First-principles data

At the TPSS level, Rh₂NiCu₂ (#71) shows a density of states within about 0.2 eV of the Fermi energy of 1.325 states/eV per atom.

According to DFT-PBEsol, Ru9Rh (P-6m2) (-2.4% biaxial strain in the (0001) plane) has a V/N of 12.9 Å³/atom.

At the SevenNet-0+D3(BJ) (machine-learned potential) level, NaTa3O8 (Pmmn) shows a bulk modulus B of 65 GPa.

According to DFT-r2SCAN, La₄NiO₇ (#12) has a max. atomic spin moment ms of 1.540 μ_B.

According to DFT-HSE06, an isolated sheet of LaTe₃ (lattice fixed to that of ThTe₃) (remark: doubtful: this k-mesh is coarse for a metal) has a work function φ of 5.90 eV.

At the DFT-r2SCAN level, Al₃PAsSb (#156) (remark: doubtful: it includes the strain energy of another functional's geometry) shows a heat of formation of -0.49 eV/atom.

At the PBE+D3(BJ) level, Al₂CO (#216) shows a mass density of 2.960 g/cc, an average distance from each atom to its closest neighbor of 1.900 Å and a cell length a of 9.028 Å. When Al2CO (wurtzite, P63mc) is measured, the density is 3.09 g/cm³ (X-ray density).

At the DFT-PBE level, Rb₂PtS₂ (#71) (-3% equibiaxial strain in (001)) shows a d_max from S to its first coordination shell of 2.367 Å and a strain perpendicular to the (001) plane of 1.744 %.